Calculated properties

1. BeCd₃S₄ [I4̄2m], +1% uniaxial deformation along [110]: GGA-PBEsol electron effective mass 0.17 m0
2. Sc₂Al₃BN₆ [R3]: GGA-PBEsol unit-cell parameter a 5.479 Å, length of lattice vector c 14.65 Å, volumetric mass density 3.474 g/cm³, mean nearest-neighbour distance 1.804 Å, minimum distance from B to its nearest neighbors 1.587 Å, d_max from B to its first coordination shell 1.752 Å
3. tetrafluoromethane [Cmc2₁]: rev-vdW-DF2 electron effective mass 0.68 m0
4. Ca3HfTiO7 [I4mm], at 12 GPa: GGA-PBEsol computed lowest direct bandgap 2.165 eV
5. HfTiMo₂O₁₀ [P1̄], +2.4% uniaxial deformation along [001]: r²SCAN V/N 15.5 Å³ per atom
6. K₃TaSeTe₃ [R3m], +0.5% uniaxial deformation along [0001]: HSE unit-cell parameter a 12.28 Å, length of lattice vector c 7.130 Å, volumetric mass density 4.064 g/cm³, mean nearest-neighbour distance 2.805 Å, minimum distance from Se to its nearest neighbors 2.359 Å, d_max from Se to its first coordination shell 2.359 Å
7. Na₂InBiI₆ [R3]: CHGNet 0.3.0 (machine-learned potential) V/N 43.7 Å³ per atom
8. ZrTaCoNi₃ [Cm], ordering with Cm symmetry, 42% of pairs unlike: GGA-PBEsol V/N 12.9 Å³ per atom